The reaction Ge-H* + MgCp2 → Ge-Mg(C5H5)* + CpH (ligand exchange on a hydrogen-ended surface) on Ge(100)-(2×1)-H with singly H-terminated dimer atoms (1.28 nm² cell) was studied in ωB97M-V//r2SCAN+rVV10 (remark: not checked against measurements), where its activation energy from the adsorbed state equals 1.43 eV, its ΔETS with reactants at infinite separation as reference equals 0.84 eV, its ΔE‡_rev (adsorbed products) equals 1.02 eV and its ΔE‡_overall, largest rise from any state to a subsequent one, desorption step included equals 1.43 eV. The etch step CCl4(g) → CCl3 (on 2 Al) + Cl (on 1 Al), where the CCl3 is held only through its Cl, with no bond from its C to the surface (CCl4 breaking its C-Cl bond) on pristine AlN(10-10) (0.93 nm² cell) was studied in rev-vdW-DF2//r2SCAN+rVV10 (remark: not checked against measurements), where its activation energy from the adsorbed state equals 0.24 eV and its saddle-point energy relative to the separated-reactant asymptote equals -0.68 eV. The etch step (*N)2(*NH)Si(NH2) + HF(g) + H2O(g) → (*N)(*NH)SiF(NH2) + *NH + H2O(g) (HF breaking the Si-N back bond (to *N), with H2O as the proton's relay) on amorphous Si3N4 functionalized with NH2 (4.3/nm²) and NH (4.3/nm²) (at the Si that starts bonded to N at 1.71, N at 1.71, N at 1.81 and N at 1.85 Å, whose 1.81 Å bond breaks, 1.16 nm² cell) was studied in rev-vdW-DF2//r2SCAN+rVV10 (remark: r2SCAN+rVV10 missed its lab check on barriers; a lower path may exist; its edge-sharing tetrahedra may be unusually reactive; one patch of a glass that a learned potential made; one site of one small amorphous model; the surface is metastable, as it has a lower form), where its activation energy from the adsorbed state equals 1.36 eV, its saddle-point energy relative to the separated-reactant asymptote equals -0.32 eV and its ΔE‡_rev (adsorbed products → TS) equals 1.14 eV. Within ωB97M-V//r2SCAN+rVV10 with a CCSD(T) cluster correction, the ligand transfer F* + Ga(CH3)3 → CH3* + GaF(CH3)2, which hands CH3 to a top Si atom (originally bonded to 3 O and 1 F) on a-SiO2 surface, F surface density 4.1 nm⁻² (1.45 nm² cell) (remark: r2SCAN+rVV10 missed its lab check on barriers; one patch of a glass that a learned potential made; the surface is metastable, as it has a lower form) is found to have an activation energy from the adsorbed state of 1.54 eV, a saddle-point energy relative to the separated reactants of 0.92 eV, a barrier for the reverse step, starting from the adsorbed products of 1.33 eV and a max_(i<j) (Ej − Ei) along the reaction path, including desorption of 1.54 eV. The etch step (*Si)2(*SiBr)SiBr + Cl(g) → (*Si)2SiBrCl + *SiBr• (Cl• breaking the Si-Si dimer bond) on Si(100)-(2×1), with one Br on each dimer atom (1.18 nm² cell) was studied in RPBE//r2SCAN+rVV10 (remark: r2SCAN+rVV10 missed its lab check on barriers; a barrierless path may exist; semilocal DFT tends to lower or remove radicals' barriers), where its activation energy from the adsorbed state equals 0.70 eV and its reverse barrier from an intermediate equals 0.81 eV. Within RPBE//r2SCAN+rVV10, the ligand transfer F* + AlCl(CH3)2 → Cl* + AlF(CH3)2, which hands Cl to a top Al atom (originally bonded to 5 F; already with 1 Cl in place of as many F) on alpha-AlF3 (01-12), 5-fold coordinated site (1.92 nm² cell) (remark: r2SCAN+rVV10 missed its lab check on barriers; a lower path may exist; other bonds change too; the products lie above the transition state; the saddle covers only part of the step; the saddle may be that of another motion) is found to have a reaction barrier with respect to the path's starting point of 0.48 eV and a saddle-point energy relative to the separated reactants of 0.23 eV. The ligand transfer F* + AlF(CH3)2 → CH3* + AlF2(CH3), which hands CH3 to a top Zn atom (originally bonded to 4 F and 1 O) on fluorinated wurtzite ZnO(10-10) with 11.9 F/nm² (1.34 nm² cell) was studied in rev-vdW-DF2//r2SCAN+rVV10 (remark: r2SCAN+rVV10 missed its lab check on barriers; a higher saddle may lie on the way; the surface is metastable, as it has a lower form), where its activation energy from the adsorbed state equals 0.57 eV, its saddle-point energy relative to the separated reactants equals -0.87 eV and its barrier for the reverse step, starting from the adsorbed products equals 1.03 eV. Within rev-vdW-DF2//r2SCAN+rVV10, the reaction In(CH3)2* → InCH3* + CH3* (decomposition of an adsorbed fragment; the group's CH3 moves to a surface Ga atom that is three or more bonds from its site, and its In atom bonds to a surface Ga atom that is bonded to its site) at two bonded surface atoms (Ga-CH3 and Sb-In(CH3)2) on otherwise clean GaSb(110) surface (1.58 nm² cell) (remark: r2SCAN+rVV10 missed its lab check on barriers; the surface rearranged as it relaxed) is found to have an activation barrier of 0.95 eV and a reverse barrier of 0.89 eV. The ligand transfer F* + HCOOH → HCOO* + HF, which hands HCOO to a top Zn atom (originally bonded to 5 F) on ZnF2 surface with (110) orientation (1.65 nm² cell) was studied in RPBE//r2SCAN+rVV10 (remark: r2SCAN+rVV10 missed its lab check on barriers), where its activation energy from the adsorbed state equals 1.15 eV, its saddle-point energy relative to the separated reactants equals 0.51 eV and its barrier for the reverse step, starting from the adsorbed products equals 0.45 eV. Within HSE06-D3(BJ)//r2SCAN+rVV10, the etch step *GeF + HCl(g) → *GeF-Cl + H (on 1 O) (HCl splitting its H-Cl bond) on rutile GeO2(110) covered by 5.6 terminal F and 5.6 bridging F atoms per nm² (1.07 nm² cell) (remark: not checked against measurements; other bonds change too; sensitive to the slab's thickness) is found to have an activation energy from the adsorbed state of 2.82 eV, a saddle-point energy relative to the separated-reactant asymptote of 2.56 eV and a reverse barrier of 1.04 eV. Within HSE06-D3(BJ)//r2SCAN+rVV10, the reaction O-H* + O-SiH3* → (O)2SiH2* + H2 (later ligand exchange; following O-H* + SiH3(NiPr2) → O-SiH3* + HNiPr2; the grafted Si is bonded to two O of the surface) on hydroxylated m-HfO2(-111) with 2.3 terminal and 2.3 bridging OH per nm² (1.31 nm² cell) (remark: r2SCAN+rVV10 missed its lab check on barriers; a higher saddle may lie on the way; the saddle covers only a later part of the step) is found to have an activation energy of 0.39 eV. The reaction Et* → CH2=CH2* + H* (ligand's decomposition on a metal; following C2H6 → Et* + H) on clean Rh(111) (0.99 nm² cell) was studied in r2SCAN+rVV10 (remark: r2SCAN+rVV10's magnetism here may be an artefact), where its activation barrier equals 0.38 eV and its reverse barrier equals 0.67 eV. Within ωB97M-V//r2SCAN+rVV10, the ligand transfer F* + SnCl4 → Cl* + SnFCl3, which hands Cl to a top Al atom (originally bonded to 3 O and 3 F) on fluorinated alpha-Al2O3(0001), 15.3 F/nm² (1.37 nm² cell) (remark: r2SCAN+rVV10 missed its lab check on barriers; a lower path may exist; a surface atom is also pulled from its site) is found to have an activation energy from the adsorbed state of 2.69 eV, a saddle-point energy relative to the separated reactants of 2.30 eV and a reverse barrier from an intermediate of 0.24 eV. The ligand transfer F* + In(CH3)3 → CH3* + InF(CH3)2, which hands CH3 to a top Al atom (originally bonded to 4 F and 2 O) on amorphous AlOF (1.39 nm² cell) was studied in ωB97M-V//r2SCAN+rVV10 (remark: r2SCAN+rVV10 missed its lab check on barriers; a lower path may exist; no saddle was found; one site of one small amorphous model; the barrier may be largely the molecule's release from another site; the starting site has a lower form), where its activation energy from the adsorbed state equals 2.42 eV. Within HSE06-D3(BJ)//r2SCAN+rVV10 with a ωB97M-V cluster correction, the reaction Ga(CH3)2* + H* → GaCH3* + CH4(g) (elimination from an adsorbed fragment; the group's CH3 leaves with the other site's H) at two bonded surface atoms (Ge-Ga(CH3)2 and Ge-H) on silicon (110) passivated with hydrogen except at the sites involved (1.25 nm² cell) (remark: not checked against measurements) is found to have an activation energy of 2.16 eV and a ΔE‡_rev (adsorbed products → TS) of 1.48 eV. The etch step *AsH + HI(g) → I (on 2 Ga) + *AsH-H (HI splitting its H-I bond) on (2×2) GaAs(100) capped by As dimers, one H per dimer (1.28 nm² cell) was studied in HSE06-D3(BJ)//r2SCAN+rVV10 (remark: not checked against measurements), where its activation energy from the adsorbed state equals 0.71 eV, its saddle-point energy relative to the separated reactants equals 0.17 eV, its reverse barrier equals 1.21 eV and its effective activation energy Ea,eff (largest uphill climb from any state to a later one) equals 0.71 eV.